{"compound": "TaVC2", "space_group": "P4/mmm", "system": "(1 1 0) surface, film thickness 6.5 Å", "method": "PBEsol", "work function φ [eV]": 3.8}
{"compound": "Ag", "system": "(1 1 1) surface, film thickness 4.7 Å", "experiment": "work function = 4.48 eV ((111) face)", "method": "PBE+D3", "work function φ [eV]": 4.5}
{"compound": "NaCl-type InTe", "system": "(0 0 1) surface, film thickness 18.9 Å", "method": "r2SCAN+SOC", "work function φ [eV]": 4.4}
{"compound": "ordered W0.5Mo0.5Te1.5Se0.5", "system": "2D form", "method": "optB88-vdW", "remark": "doubtful", "work function φ [eV]": 4.8}
{"compound": "SnZrHf2Se8", "system": "2D form", "method": "PBEsol", "work function φ [eV]": 5.7}
{"compound": "W4As3Te2I3", "space_group": "Pm", "system": "2D form, 2L", "method": "PBE+D3(BJ)", "remark": "doubtful", "work function φ [eV]": 4.5}
{"compound": "Cu2SnBi", "space_group": "P-6m2", "system": "(11-20) surface, 8.5 Å film", "method": "MS2", "work function φ [eV]": 4.5}
{"compound": "AlMg4Sb", "space_group": "R-3m", "system": "(11-20) surface, film thickness 9.4 Å", "method": "PBEsol+D3(BJ)", "work function φ [eV]": 3.7}
{"compound": "PtTe", "system": "(10-10) film, about 7 Å thick, with S for the outermost Te", "method": "PBE", "work function φ [eV]": 5.6}
{"compound": "SnPd2Li", "space_group": "Fm-3m", "system": "(1 1 0) surface, film thickness 6.7 Å", "method": "PBE", "work function φ [eV]": 4.1}
{"compound": "ordered W0.6Mo0.4", "space_group": "Fmmm", "system": "(0 1 0) surface, film thickness 4.5 Å", "method": "vdW-DF2", "work function φ [eV]": 4.4}
{"compound": "CsCl-type MnV", "system": "(1 1 0) surface, film thickness 6.0 Å", "method": "revPBE", "remark": "doubtful", "work function φ [eV]": 4.7}